{"compound": "InGaS2", "system": "two-dimensional crystal, 2L, parallel, top-layer S over bottom-layer In", "method": "HSE06@PBE", "computed smallest direct gap [eV]": 2.224}
{"compound": "ZnGeAsP", "space_group": "I212121, orthorhombic", "system": "SL with (m, n) = (1, 1)", "method": "DFT-PBE", "electron effective mass [m_e]": 0.04}
{"compound": "MgZnSn2O6", "space_group": "Pm, monoclinic", "system": "SL with (m, n) = (1, 1)", "method": "rigid-ion Morse (force field)", "remark": "doubtful: it relaxed to a cell whose proportions differ from the given one's by over 8%", "volume [Å³/atom]": 12.0}
{"compound": "NaBiTeSe", "space_group": "P3m1, trigonal", "system": "SL with (m, n) = (1, 1)", "method": "PET-MAD-S 1.6+D3(BJ) (machine-learned potential)", "formation energy [eV/atom]": -0.52}
{"compound": "GaAlSb2", "space_group": "P-4m2, tetragonal", "method": "DFT-PBE", "hole mass (harmonic mean over directions) [m_e]": 0.067}
{"compound": "LaYO3 (lanthanum yttrium oxide)", "space_group": "P3m1, trigonal", "system": "SL with (m, n) = (1, 1)", "method": "DFT-PBE", "computed band gap [eV]": 4.02}
{"compound": "Al2B2N2AsP", "space_group": "P-6m2, hexagonal", "system": "SL with (m, n) = (1, 1)", "method": "PBE+D3(BJ)", "density [g/cm³]": 2.989, "mean distance to the nearest neighbour [Å]": 1.852, "lattice constant a [Å]": 3.209, "lattice constant c [Å]": 13.05, "mean distance from As to its 3 nearest neighbours [Å]": 1.852, "mean distance from P to its 3 nearest neighbours [Å]": 1.852}
{"compound": "Pd2NiPtGe4", "space_group": "Pm, monoclinic", "system": "SL with (m, n) = (1, 1)", "method": "DFT-PBEsol", "volume [Å³/atom]": 15.3}
{"compound": "Sn2Pb2SSe3", "space_group": "Pm, monoclinic", "system": "SL with (m, n) = (2, 2)", "method": "DFT (LDA)", "hole mass (harmonic mean over directions) [m_e]": 0.188}
{"compound": "CoNiCu", "space_group": "P3m1", "method": "RPBE", "density of states within about 0.4 eV of the Fermi level [states/eV per atom]": 1.068, "spin polarisation near the Fermi level [%]": -66.12, "largest spin moment on one atom [μB]": 1.727}
{"compound": "MoSeTe", "system": "sheet, two layers, parallel, Te over Mo", "method": "MACE-MPA-0+D3(BJ) (machine-learned potential)", "binding energy of the two layers [J/m²]": 0.542}
{"compound": "Mg2SeSO2", "space_group": "R3m, rhombohedral", "system": "SL with (m, n) = (2, 2)", "method": "DFT-PBEsol", "computed band gap [eV]": 0.00}
{"compound": "LuZr", "space_group": "P-6m2, hexagonal", "system": "SL with (m, n) = (3, 3)", "method": "DFT-PBE", "density of states within about 0.4 eV of the Fermi level [states/eV per atom]": 1.288}
{"compound": "GdC", "space_group": "Fm-3m, cubic", "method": "DFT-PBEsol", "magnetic moment [μB/atom]": 3.44}
{"compound": "HgGeSe2", "system": "two-dimensional crystal, 180°-twisted bilayer, Se-on-Se stacking", "method": "DFT-PBEsol", "remark": "doubtful", "ionization potential [eV]": 5.52}
{"compound": "TiRuPtCu", "space_group": "Pmmm, orthorhombic", "method": "SevenNet-l3i5 (machine-learned potential)", "remark": "doubtful: it relaxed to a cell whose proportions differ from the given one's by over 8%", "volume [Å³/atom]": 14.3}